Simulation summary

At the r²SCAN with HSE06 band edges level, Gd incorporated on the Ga sublattice (Gd(Ga)) in Ga₂SiS (No. 122) (remark: 4f levels left out) shows a (+1/0) donor level above the valence band of 0.55 eV, a (+1/0) donor level below the conduction band of 1.57 eV and a (0/-1) acceptor level below the conduction band of 0.19 eV. According to r²SCAN with spin–orbit coupling, Zr₂Mo₃Co (No. 166) has a magnetocrystalline anisotropy constant of 0.19 MJ/m³. According to HSE06 with spin–orbit coupling, Ba₂Ag₂SbP (No. 187) has an intrinsic Seebeck coefficient along the c axis at 300 K of -51 μV K⁻¹. At the r2SCAN meta-GGA level, Zr₄Cu₃Au (No. 25) (remark: elastically unstable) shows an elastic constant C55 of -10.3 GPa. According to r2SCAN meta-GGA, In₂Sn (No. 12) has an energy above hull (E_hull) of 62 meV per atom. According to HSE06 with spin–orbit coupling, p-type conduction in RbCu₂Br₃ (No. 63) (remark: The holes are so heavy that they may hop rather than move in bands, which the calculation assumes) has a Seebeck coefficient S at T = 600 K and doping concentration 1e+18 cm⁻³ of 808 μV K⁻¹, a Seebeck coefficient S at T = 600 K and doping concentration 1e+19 cm⁻³ of 610 μV K⁻¹, a Seebeck coefficient S at T = 600 K and doping concentration 1e+20 cm⁻³ of 412 μV K⁻¹ and a Seebeck coefficient S at T = 600 K and doping concentration 1e+21 cm⁻³ of 218 μV K⁻¹. According to r²SCAN with HSE06 band edges, a native B interstitial (Bᵢ) in CaB₄S₇ (No. 31) (in the growth that favours it most) (remark: further charges may be stable) has a ΔE_f(q = -3) with the Fermi energy at the VBM of 11.73 eV. According to r2SCAN meta-GGA, the 193Ir Mössbauer spectrum of CaIr₃Ga₂ (No. 191) has an electric quadrupole splitting at the iridium nucleus of -2.56 mm/s, a zz component of the Ir electric-field-gradient tensor in its principal axis system of -16.3 ×10²¹ V/m² and a quadrupole asymmetry parameter for iridium of 0.33.